Within PBEsol (partly with r²SCAN force constants) + T-matrix, a Ta dopant on a C site in 4H-SiC (4H, C k site, +1 charge state, off-center Ta) (remark: not checked against measurements; the defect's scattering is probably a little low; a charged defect's resonance can depend on the cell's size; from a small supercell, whose images affect the defect strongly) is found to have a lowest resonant phonon-scattering frequency (sharp or broad, from the scattering phase shifts) of 3.4 THz. The etch step (*Si)2(*SiH)Si(NH2) + H2O(g) + H2O(g) → (*Si)2Si(NH2)(OH) + *SiH2 + H2O(g) (H2O breaking the Si-Si dimer bond, with a second H2O as the proton's relay) on (100) face of silicon in the 2×1 reconstruction, with each dimer passivated by one NH<sub>2</sub> and one H and NH<sub>2</sub> confined to one side of the row (periodic slab with a lateral area of 1.18 nm²) was studied in HSE06-D3(BJ)//r²SCAN+rVV10 (remark: not checked against measurements), where its co-adsorption energy of both molecules before reaction (negative if bound) equals -1.09 eV, its reaction energy (from the separated reactants to the separated products) equals -0.90 eV, its reaction energy (from the separated reactants to the adsorbed products, before desorption) equals -1.36 eV and its desorption energy of the gaseous product equals 0.46 eV.